Calculated properties

ZnInGaO₄ (R3m), Mg dopant on an In site, ordered cell, defect charge +1; r²SCAN + T-matrix (remark: not checked against measurements; the defect's scattering is probably a little low; a charged defect's resonance can depend on the cell's size; the real, disordered material conducts heat much less well); lowest resonance frequency in phonon scattering from the phase shifts, including broad resonances: 2.4 THz
zincite (ZnO), B dopant on an O site, relaxed off-site B, interstitial–vacancy-like configuration, defect charge +3; PBEsol (partly with r²SCAN force constants) + T-matrix (remark: not checked against measurements; the defect's scattering is probably a little low; a charged defect's resonance can depend on the cell's size; from a small supercell, whose images affect the defect strongly; the force constants are rough); lowest resonance frequency in phonon scattering from the phase shifts, including broad resonances: 1.7 THz
zinc blende SiC, Er dopant on a C site, relaxed off-site Er, interstitial–vacancy-like configuration, defect charge +3; PBEsol (partly with r²SCAN force constants) + T-matrix (remark: not checked against measurements; the defect's scattering is probably a little low; a charged defect's resonance can depend on the cell's size; from a small supercell, whose images affect the defect strongly); lowest resonance frequency in phonon scattering from the phase shifts, including broad resonances: 2.2 THz
alpha-BeO, Zn dopant on a Be site, in the q = -2 charge state; r²SCAN + T-matrix (remark: not checked against measurements; the defect's scattering is probably a little low; a charged defect's resonance can depend on the cell's size); lowest resonance frequency in phonon scattering from the phase shifts, including broad resonances: 4.1 THz
zinc-blende AlAs (F-43m), Ta on Al's site, neutral, 2 unpaired electrons; PBEsol (partly with r²SCAN force constants) + T-matrix (remark: not checked against measurements; leaves out scattering by the defect's spin or reorientation); lowest resonance frequency in phonon scattering from the phase shifts, including broad resonances: 1.7 THz
m-HfO₂, F dopant on an O site, threefold-coordinated O site, -1 charge state; r²SCAN + T-matrix (remark: not checked against measurements; the defect's scattering is probably a little low; a charged defect's resonance can depend on the cell's size; the change in the bonds probably reaches beyond the atoms calculated; the host's anharmonic force constants fit less well than usual; sensitive to a small gap between the defect's levels); lowest resonance frequency in phonon scattering from the phase shifts, including broad resonances: 5.6 THz
BN (F-43m), Cr on B's site, charge +1, 2 unpaired electrons; HSE06 (partly with r²SCAN force constants) + T-matrix (remark: not checked against measurements; the defect's scattering is probably a little low; a charged defect's resonance can depend on the cell's size; leaves out scattering by the defect's spin or reorientation; from a small supercell, whose images affect the defect strongly); lowest resonance frequency in phonon scattering from the phase shifts, including broad resonances: 7.1 THz
rutile GeO2 (P42/mnm), Y on Ge's site, charge -1; PBEsol (partly with r²SCAN force constants) + T-matrix (remark: not checked against measurements; the defect's scattering is probably a little low; a charged defect's resonance can depend on the cell's size; rough, as an atom is too loosely held to be harmonic); lowest resonance frequency in phonon scattering from the phase shifts, including broad resonances: 0.76 THz
zinc-blende GaAs (F-43m), Y on Ga's site, neutral; PBEsol (partly with r²SCAN force constants) + T-matrix (remark: not checked against measurements; from a small supercell, whose images affect the defect strongly); lowest resonance frequency in phonon scattering from the phase shifts, including broad resonances: 1.3 THz
2H-AlN, Co dopant on an Al site, q = +1, 5 unpaired spins; PBEsol (partly with r²SCAN force constants) + T-matrix (remark: not checked against measurements; the defect's scattering is probably a little low; a charged defect's resonance can depend on the cell's size; leaves out scattering by the defect's spin or reorientation); lowest resonance frequency in phonon scattering from the phase shifts, including broad resonances: 6.1 THz
diamond cubic Si, Cl at an interstitial site, in the q = +1 charge state; r²SCAN + T-matrix (remark: not checked against measurements; rough, as an atom is too loosely held to be harmonic); lowest resonance frequency in phonon scattering from the phase shifts, including broad resonances: 1.3 THz
zinc-blende ZnSe (F-43m), N on Se's site, charge -1; HSE06 (partly with r²SCAN force constants) + T-matrix (remark: not checked against measurements; the defect's scattering is probably a little low; a charged defect's resonance can depend on the cell's size); lowest resonance frequency in phonon scattering from the phase shifts, including broad resonances: 2.9 THz
MgO (Fm-3m), vacancy on Mg's site, charge -2; PBEsol (partly with r²SCAN force constants) + T-matrix (remark: not checked against measurements; the defect's scattering is probably a little low; a charged defect's resonance can depend on the cell's size; the change in the bonds probably reaches beyond the atoms calculated; a lower structure may have been missed; this charge state may not be the stable one); lowest resonance frequency in phonon scattering from the phase shifts, including broad resonances: 7.3 THz